r²SCAN run on α-lithium metagallate, +2.4% [11-20] uniaxial strain, lateral dimensions fixed finished: theoretical electronic band gap = 4.51 eV; vs measured: unstrained LiGaO2 (Pna21): band gap = 5.2 eV
GLLB-SC run on ordered Cd0.5Zn0.5S (P3m1) finished: theoretical electronic band gap = 2.55 eV